Simulation summary

Task: estimate the r²SCAN+rVV10 result for Ag2MnP2S6 (C2/c).
Answer: m*_DOS,h 6.2 m₀, effective density of states for holes at T = 300 K 3.9e+20 per cm³ and energy offset ΔE to the next same-spin valence band 0.00 eV

Task: estimate the r²SCAN+rVV10 result for RhIBr2 (C2/m).
Answer: m*_DOS,h 1.6 m₀, effective density of states for holes at T = 300 K 5.2e+19 per cm³ and VB1–VB2 splitting 0.49 eV

Task: estimate the r²SCAN+rVV10 result for GdPSe3S (P-1).
Answer: m*_DOS,h 4.2 m₀, effective density of states for holes at T = 300 K 2.2e+20 per cm³ and energy offset ΔE to the next same-spin valence band 0.13 eV

Task: estimate the r²SCAN+rVV10 result for InI2Br (P1).
Answer: m*_DOS,h 3.3 m₀, effective density of states for holes at T = 300 K 1.5e+20 per cm³ and VB1–VB2 splitting 0.02 eV

Task: estimate the r²SCAN+rVV10 result for LiPdCl4 (P-1).
Answer: m*_DOS,h 12 m₀, effective density of states for holes at T = 300 K 1e+21 per cm³ and energy offset ΔE to the next same-spin valence band 0.01 eV

Task: estimate the r²SCAN+U+rVV10 result for In2VCl2F2 (C2/m).
Answer: m*_DOS,h 8.5 m₀, effective density of states for holes at T = 300 K 6.3e+20 per cm³ and energy offset ΔE to the next same-spin valence band 0.00 eV

Q: What does r²SCAN+rVV10 give for Nb2SiS10 (P2_12_12)?
A: The m*_DOS,h is 5.0 m₀, the effective density of states for holes at T = 300 K is 2.8e+20 per cm³ and the energy offset ΔE to the next same-spin valence band is 0.03 eV.

Q: What does r²SCAN+rVV10 give for BiNiIn2S6 (P2_1/m)?
A: The m*_DOS,h is 2.9 m₀, the effective density of states for holes at T = 300 K is 1.2e+20 per cm³ and the energy offset ΔE to the next same-spin valence band is 0.08 eV.

Task: estimate the r²SCAN+rVV10 result for C7H7NO6Zn (C2/c).
Answer: m*_DOS,h 13 m₀, effective density of states for holes at T = 300 K 1.1e+21 per cm³ and VB1–VB2 splitting 0.00 eV

Task: estimate the r²SCAN+rVV10 result for InI2F (Immm).
Answer: m*_DOS,h 3.4 m₀, effective density of states for holes at T = 300 K 1.6e+20 per cm³ and VB1–VB2 splitting 0.13 eV

Q: What does r²SCAN+rVV10 give for zirconium triselenide (Cmcm)?
A: The m*_DOS,h is 1.3 m₀, the effective density of states for holes at T = 300 K is 3.9e+19 per cm³ and the VB1–VB2 splitting is 0.00 eV.

Task: estimate the r²SCAN+U+rVV10 result for MgV6O5F19 (P1).
Answer: m*_DOS,h 12 m₀, effective density of states for holes at T = 300 K 1e+21 per cm³ and energy offset ΔE to the next same-spin valence band 0.02 eV

Q: What does r²SCAN+rVV10 give for SnGeSe3 (P21/c)?
A: The m*_DOS,h is 1.0 m₀, the effective density of states for holes at T = 300 K is 2.6e+19 per cm³ and the VB1–VB2 splitting is 0.19 eV.

Task: estimate the r²SCAN+rVV10 result for NaYBr4 (P2/m).
Answer: m*_DOS,h 2.1 m₀, effective density of states for holes at T = 300 K 7.4e+19 per cm³ and VB1–VB2 splitting 0.02 eV

Task: estimate the r²SCAN+rVV10 result for Tl3AgS2 (C2/m).
Answer: m*_DOS,h 2.6 m₀, effective density of states for holes at T = 300 K 1e+20 per cm³ and VB1–VB2 splitting 0.16 eV

Task: estimate the r²SCAN+U+rVV10 result for NiPNO5 (Pmn2_1).
Answer: m*_DOS,h 11 m₀, effective density of states for holes at T = 300 K 9e+20 per cm³ and energy offset ΔE to the next same-spin valence band 0.13 eV